Task: estimate the r²SCAN result for As3Cd2P (C2, monoclinic).
Answer: heat of formation -0.1 eV atom⁻¹

Q: What does r²SCAN give for BaEu4Y (P4/mmm)?
A: The heat of formation is 0.0 eV atom⁻¹.

Q: What does r²SCAN give for AlO3Y (R-3, rhombohedral)?
A: The heat of formation is -3.5 eV atom⁻¹.
Experimentally, AlO3Y (perovskite, Pnma) has a formation enthalpy of -1813.4 kJ/mol (298 K).

Q: What does rVV10 give for P2SiSn (Cm, monoclinic) (remark: doubtful: it relaxed to a cell whose proportions differ from the given one's by over 8%)?
A: The heat of formation is 0.0 eV atom⁻¹.

Task: estimate the rVV10 result for B4VZr (P6/mmm, hexagonal).
Answer: heat of formation -0.8 eV atom⁻¹

Task: estimate the PET-OMAD-S (machine-learned potential) result for Al5As2Sb3 (Imm2, orthorhombic).
Answer: heat of formation -0.2 eV atom⁻¹

Q: What does GGA-PBEsol give for Pd6Pt2Zr (Immm, orthorhombic)?
A: The heat of formation is -0.5 eV atom⁻¹.

Q: What does r²SCAN give for AuGaNi2 (Fm-3m, cubic)?
A: The heat of formation is -0.1 eV atom⁻¹.

Task: estimate the r²SCAN result for HfAuCuZn (F-43m).
Answer: heat of formation -0.3 eV atom⁻¹

Q: What does r2SCAN+SOC give for L12 TaIr3 (Pm-3m)?
A: The heat of formation is -0.7 eV atom⁻¹.

Q: What does LAK give for Pt3Se8 (R-3) (remark: doubtful: it includes the strain energy of another functional's geometry)?
A: The heat of formation is -0.1 eV atom⁻¹.

Q: What does r²SCAN give for Cs2PbBr6 (Fm-3m)?
A: The heat of formation is -1.4 eV atom⁻¹.

Q: What does HSE give for Cl3NaZn (R-3, rhombohedral)?
A: The heat of formation is -1.5 eV atom⁻¹.

Task: estimate the r2SCAN+SOC result for HfPdCu4 (F-43m).
Answer: heat of formation -0.3 eV atom⁻¹

Q: What does DFT-LDA give for Sc5InN6 (P2/m) (remark: doubtful: it includes the strain energy of another functional's geometry)?
A: The heat of formation is -2.0 eV atom⁻¹.

Q: What does rVV10 give for S3SeTa4Ti4 (I4mm, tetragonal)?
A: The heat of formation is -0.9 eV atom⁻¹.

Q: What does HSE give for Cu2GeSe3TeZn (Cm, monoclinic)?
A: The heat of formation is -0.4 eV atom⁻¹.

Task: estimate the r²SCAN result for Br6NiSr (R-3m, rhombohedral).
Answer: heat of formation -1.2 eV atom⁻¹

Q: What does DFT-LDA give for CaPtO3 (Cmcm) (remark: doubtful: it includes the strain energy of another functional's geometry)?
A: The heat of formation is -2.0 eV atom⁻¹.

Q: What does GGA-PBEsol give for HfAuIn (F-43m)?
A: The heat of formation is -0.4 eV atom⁻¹.

Q: What does RPA@r2SCAN give for CHf3N3Ti (Immm, orthorhombic)?
A: The heat of formation is -1.6 eV atom⁻¹.

Task: estimate the GGA-PBEsol result for AsCa4NTe (Cmcm, orthorhombic).
Answer: heat of formation -1.3 eV atom⁻¹

Q: What does PET-OMAD-S (machine-learned potential) give for CaGaN (P4/nmm, tetragonal)?
A: The heat of formation is -0.8 eV atom⁻¹.

Q: What does PET-MAD-S 1.6 (machine-learned potential) give for Br6InRb2Sc (R-3, rhombohedral)?
A: The heat of formation is -1.9 eV atom⁻¹.

Task: estimate the optB86b-vdW result for ScZn2Al (P4/mmm).
Answer: heat of formation -0.4 eV atom⁻¹

Q: What does WC give for AgCl2Cs (P4/nmm, tetragonal) (remark: doubtful: it includes the strain energy of another functional's geometry)?
A: The heat of formation is -1.2 eV atom⁻¹.

Q: What does r²SCAN give for Cu2Ga2TeSe3 (C2)?
A: The heat of formation is -0.5 eV atom⁻¹.

Q: What does HSE give for Al2Mn3Nb (P4/mmm, tetragonal)?
A: The heat of formation is -0.1 eV atom⁻¹.

Q: What does optB88-vdW give for Rh2Ni3 (Immm) (remark: doubtful: it includes the strain energy of another functional's geometry)?
A: The heat of formation is 0.1 eV atom⁻¹.

Q: What does MACE-MPA-0 (machine-learned potential) give for HfTiMnIr (P4mm)?
A: The heat of formation is -0.6 eV atom⁻¹.

Task: estimate the rSCAN result for Br6Na2PTl (R-3, rhombohedral) (remark: doubtful: it includes the strain energy of another functional's geometry).
Answer: heat of formation -1.1 eV atom⁻¹

Task: estimate the PET-OMAD-S+D3(BJ) (machine-learned potential) result for CGa2S (P-4m2, tetragonal).
Answer: heat of formation -0.2 eV atom⁻¹